Simulation summary

Task: estimate the r2SCAN with HSE06 band edges result for As on La's site in hexagonal La2O3 (space group P-3m1) (in the growth that favours it most, with chemical potentials relative to the elements of -0.1 eV for As and -5.18 eV for La) (remark: not checked against measurements).
Answer: formation energy with Fermi level at valence band top (charge +2) -3.29 eV, formation energy with Fermi level at valence band top (charge +1) -0.45 eV, formation energy with Fermi level at valence band top (charge 0) 1.23 eV and formation energy with Fermi level in mid gap 1.23 eV